Calculated properties

* double perovskite Ba2MgWO6 (Fm-3m): r²SCAN+U formation enthalpy -3.00 eV atom⁻¹
* Ag2GeTe2Se (Cmc21): HSE06+D3 formation enthalpy -0.09 eV atom⁻¹
* NiV11O18 (P1): DFT-HSE06 formation enthalpy -2.66 eV atom⁻¹
* Hf2ReAg (Fm-3m): DFT-r2SCAN formation enthalpy -0.19 eV atom⁻¹
* Ag₂SiSe₃ (Cmc2₁, #36): r²SCAN+rVV10 formation enthalpy -0.29 eV atom⁻¹
* W4Mo5 (I4/mmm): DFT-r2SCAN formation enthalpy 0.00 eV atom⁻¹
* MgZnSi₂P₄ (I4̄, #82): DFT-r2SCAN formation enthalpy -0.45 eV atom⁻¹
* La2Au17 (R-3m): DFT-r2SCAN formation enthalpy -0.33 eV atom⁻¹
* MgGeI₂Br₂ (R3̄m, #166): HSE06+D3 formation enthalpy -0.88 eV atom⁻¹
* HfMo₂O₈ (C2/m, #12): optB86b-vdW formation enthalpy -2.49 eV atom⁻¹
* LaIn₃ (Pm3̄m, #221): DFT-r2SCAN formation enthalpy -0.59 eV atom⁻¹ [expt.: formation enthalpy -49.94 kcal/mol (AuCu3 type, 298 K, DTA)]
* rock salt PaC, without spin polarization: DFT-r2SCAN formation enthalpy -0.57 eV atom⁻¹
* BaTi2As2O (P4/mmm): DFT (LDA) formation enthalpy -1.77 eV atom⁻¹
* Hg8Cd7MoTe8S8 (P1): r²SCAN+rVV10 formation enthalpy -0.30 eV atom⁻¹
* Fe₂(C₂O₄)(HPO₄)₂·2H₂O (P1̄, #2): r²SCAN+rVV10 formation enthalpy -1.59 eV atom⁻¹
* Zr₃Fe₂Si₃ (Cmcm, #63): DFT-r2SCAN formation enthalpy -0.75 eV atom⁻¹